DFT results

- magnesium dioxide (MgO2) [Cmcm, orthorhombic]: PBEsol+D3 lowest optical phonon at the zone centre (negative if imaginary) -138.1 cm⁻¹
- CoMo [P4/mmm, tetragonal]: PET-OMat-S (machine-learned potential) lowest optical phonon at the zone centre (negative if imaginary) 177.6 cm⁻¹